[r2SCAN shifted to the HSE06 gap] EuH2K3O10Si3 [No. 62]: na(589 nm) = 1.56, refractive index for 589 nm light polarised parallel to the b-axis = 1.53, index of refraction along c at a wavelength of 589 nm = 1.54
[r2SCAN shifted to the HSE06 gap] F8MgTl2 [No. 12]: refractive index at 589 nm normal to the ab plane = 1.61, refractive index for 589 nm light polarised parallel to the b-axis = 1.62, na(589 nm) = 1.67
[r2SCAN+rVV10 shifted to the HSE06 gap] C10H10N4O2S2 [No. 2]: principal refractive index at 589 nm (19° from a) = 1.72, index of refraction at 589 nm for light polarized 49° from the c-axis = 1.84, refractive index at 589 nm for light polarized at 26° to b = 1.93
[r2SCAN shifted to the HSE06 gap] lanthanum phosphate [No. 62]: na(589 nm) = 1.71, refractive index for 589 nm light polarised parallel to the b-axis = 1.69, index of refraction along c at a wavelength of 589 nm = 1.70 [observed: LaPO4 (monazite, P21/c): refractive index = 1.84 (at 589 nm, greatest principal value), refractive index = 1.785 (at 589 nm, least principal value)]
[r2SCAN shifted to the HSE06 gap] CrCuS4Zr [No. 10]: principal refractive index at 589 nm (33° from a) = 3.45, index of refraction at 589 nm for light polarized 31° from the c-axis = 3.87, refractive index for 589 nm light polarised parallel to the b-axis = 4.46
[r2SCAN shifted to the HSE06 gap] KMgO9P3 [No. 146]: ordinary-ray index of refraction at a wavelength of 589 nm = 1.50, index of refraction along c at a wavelength of 589 nm = 1.49
[r2SCAN+rVV10 shifted to the HSE06 gap] K4S8ScY3 [No. 166]: ordinary-ray index of refraction at a wavelength of 589 nm = 2.33, index of refraction along c at a wavelength of 589 nm = 2.19
[r2SCAN+rVV10 shifted to the HSE06 gap] BaCeCuS3 [No. 63]: na(589 nm) = 2.38, refractive index for 589 nm light polarised parallel to the b-axis = 2.28, index of refraction along c at a wavelength of 589 nm = 2.39
[r2SCAN+rVV10 shifted to the HSE06 gap] Bi4MnTe7 [No. 12]: refractive index for 589 nm light polarised parallel to the b-axis = 5.88, refractive index (589 nm, nearly ⊥ bc plane) = 5.48, index of refraction at 589 nm for light polarized 4° from the c-axis = 5.56
[r2SCAN shifted to the HSE06 gap] ordered Rb0.75Li0.25Si [No. 62]: na(589 nm) = 3.33, refractive index for 589 nm light polarised parallel to the b-axis = 3.53, index of refraction along c at a wavelength of 589 nm = 3.13
[r2SCAN+rVV10 shifted to the HSE06 gap] C17H14BrFO2S [No. 2]: principal refractive index at 589 nm (30° from a) = 1.75, index of refraction at 589 nm for light polarized 32° from the c-axis = 1.90, refractive index at 589 nm for light polarized at 10° to b = 1.98
[r2SCAN shifted to the HSE06 gap] AcCs3O8V2 [No. 164]: ordinary-ray index of refraction at a wavelength of 589 nm = 1.85, index of refraction along c at a wavelength of 589 nm = 1.88